{"formula": "amorphous Se0.45Te0.29Ge0.26", "xc": "r²SCAN+rVV10", "remark": "a learned potential made the glass", "density [g/cm³]": 4.685, "Young's modulus [GPa]": 16.1, "mean number of nearest neighbours": 2.55, "average nearest-neighbor bond length [Å]": 2.488, "ΔE_form [eV per atom]": -0.0953}
{"formula": "amorphous silicon magnesium oxynitride (Si0.63Mg0.37O0.992N0.425)", "xc": "r²SCAN with HSE06's shift", "remark": "a learned potential made the glass", "calculated optical band gap (Tauc) [eV]": 5.33, "refractive index at 633 nm": 1.704}
{"formula": "amorphous GaGeAsTeSe (atomic ratio Ga:Ge:As:Te:Se = 10:11.5:24:34.9:19.6)", "xc": "a learned potential", "density [g/cm³]": 4.955, "number density (ρ_N) [atoms/nm³]": 31.98, "mean number of nearest neighbours per atom": 2.789}
{"formula": "amorphous P10Se80Te10", "xc": "DFT-r2SCAN", "remark": "a learned potential made the glass", "dielectric constant κ (static)": 12.5}
{"formula": "amorphous Si0.56La0.44O1.78", "xc": "a learned potential", "density [g/cm³]": 4.240, "number density (ρ_N) [atoms/nm³]": 67.40, "average cation coordination number": 5.429}
{"formula": "amorphous Te0.77Ge0.23", "xc": "r²SCAN+rVV10", "remark": "a learned potential made the glass", "density [g/cm³]": 5.397, "Young's modulus [GPa]": 19.4, "mean number of nearest neighbours": 2.58, "average nearest-neighbor bond length [Å]": 2.701, "ΔE_form [eV per atom]": 0.0761}
{"formula": "amorphous Ga0.79In0.11W0.1Ox", "xc": "r²SCAN with HSE06's shift", "remark": "a learned potential made the glass", "calculated optical band gap (Tauc) [eV]": 3.78, "refractive index at 633 nm": 1.941}
{"formula": "amorphous Hf0.5Zr0.26Nb0.24O2.12", "xc": "DFT-r2SCAN", "remark": "a learned potential made the glass", "dielectric constant κ (static)": 21.1}